First-principles data

crystal, symmetry, system, method, yellowness (b*), C*, solar absorption efficiency of a flat surface [%], luminous transmittance in daylight (10 nm film) [%], width of the hyperbolic energy window [eV], ΔR between polarizations at 300 nm [points]
trigonal intermetallic Li₂AuAl₃, "P3m1, trigonal", "wavelength: 300, thickness: 10", DFT-PBEsol, 1, 2, 26, 15, 0.00, 2